{"compound": "β-Si3N4(0001) surface terminated with 6.0 F and 6.0 NH per nm²", "system": "ligand transfer F* + Si(CH3)3(NMe2) → NMe2* + SiF(CH3)3, which hands NMe2 to a top Si atom (originally bonded to 3 N and 1 F), lateral cell area of 1.50 nm²", "method": "HSE06-D3(BJ)//r2SCAN+rVV10", "remark": "not checked against measurements", "adsorption energy E_ads prior to reaction, with negative values for exothermic adsorption [eV]": -0.57, "net reaction energy including product desorption, relative to the separated reactants [eV]": -0.17, "ΔE from separated reactants to adsorbed products, prior to desorption [eV]": -0.69, "energy of the desorbed gaseous product relative to its adsorbed state [eV]": 0.52}